Calculations on trigonal PtCo<sub>4</sub>Pd [P3m1] (in the FeCo<sub>4</sub>Pd lattice) with SCAN+rVV10 yield a net magnetic moment μ of 1.3 μ_B/atom.
With r²SCAN, we obtain for tetragonal Cu<sub>2</sub>RhCo<sub>4</sub>Ni [P4/mmm] a net magnetic moment μ of 1.2 μ_B/atom.
With WC, we obtain for cubic CoPtAs [F-43m] a net magnetic moment μ of 0.0 μ_B/atom.
With BEEF-vdW, we obtain for Ta4VFe5 [P4/mmm] (remark: doubtful) a net magnetic moment μ of 0.5 μ_B/atom.
With r²SCAN, we obtain for Y3Co7Ru2 [R-3m] a net magnetic moment μ of 1.1 μ_B/atom.
Calculations on orthorhombic LiMnSbO [Pmma] with GGA-PBEsol yield a net magnetic moment μ of 0.0 μ_B/atom.
With GGA-PBEsol, we obtain for TlCoF3 [P4/mmm] (remark: doubtful: it relaxed to a cell whose proportions differ from the given one's by over 8%) a net magnetic moment μ of 0.0 μ_B/atom.
With GGA-PBEsol, we obtain for VFe2Pd6 [Fmmm] (-2% uniaxial strain along [001]) (remark: doubtful) a net magnetic moment μ of 0.6 μ_B/atom.
Calculations on Co2AuSn [P4/mmm] with MVS yield a net magnetic moment μ of 0.6 μ_B/atom.
With r²SCAN, we obtain for orthorhombic FeCo<sub>7</sub> [Cmmm] a net magnetic moment μ of 1.9 μ_B/atom.
With WC, we obtain for trigonal CuPbF<sub>6</sub> [P-3] (remark: doubtful) a net magnetic moment μ of 0.0 μ_B/atom.
With GGA-PBEsol, we obtain for tetragonal Hf<sub>2</sub>Fe<sub>2</sub>RhPdAl<sub>2</sub> [P-4m2] a net magnetic moment μ of 0.0 μ_B/atom.
With r2SCAN+SOC, we obtain for TiFe2Zn [P4/mmm] (remark: doubtful) a net magnetic moment μ of 0.8 μ_B/atom.
Calculations on tetragonal Mn<sub>4</sub>PdPtNi<sub>4</sub> [P4/m] with AM05 yield a net magnetic moment μ of 1.7 μ_B/atom.
With GAM, we obtain for orthorhombic Fe<sub>3</sub>Ir<sub>2</sub>PdNi<sub>6</sub> [Pmm2] a net magnetic moment μ of 1.2 μ_B/atom.
Calculations on monoclinic MoFe<sub>3</sub>B<sub>4</sub> [Pm] with GGA-PBEsol yield a net magnetic moment μ of 0.6 μ_B/atom.